Calculated properties

DD-RSH-CAM predicts that Al2B3N5 [R3m] (-2.25% biaxial strain in the (0001) plane) has a calculated band gap of 4.58 eV.

rVV10 predicts that Bi2S2BrI [Pmm2] (remark: doubtful: it relaxed to a cell whose proportions differ from the given one's by over 8%; without LO-TO splitting) has a top zone-centre optical mode of 202 cm⁻¹.

DFT-LDA gives MnCoPtNi [Pmmm] a total magnetic moment per atom of 1.34 μB/atom.

PBEsol+U gives AgNi2AlO4 [I-42m] (+2.4% isotropic strain within the (110) plane) a total magnetic moment per atom of 0.50 μB/atom.

GGA-PBEsol predicts that Ta2VSiC4 [P3m1] (on the lattice of Ta2NbSiC4) has a minimum optical phonon frequency ω_min at the Γ point (imaginary modes negative) of 69.69 cm⁻¹.

WC gives LaAl4AgS8 [R3m] (remark: doubtful: it includes the strain energy of another functional's geometry) a ΔHf of -1.19 eV per atom.

optB88-vdW gives AgIn3Sb2Te2 [P-4m2] (+2% biaxial strain in the (001) plane) a V/N of 36.9 A^3/atom.

rVV10 gives Cu2SbAsS8 [C2] a ΔHf of -0.05 eV per atom.